Crystal; Symmetry; Theory; Electron work function [eV]
PaV2Si2C(103) surface; P4/mmm; r²SCAN; 3.52
Sc2B3C(20-21) surface; P6/mmm; PBEsol; 3.84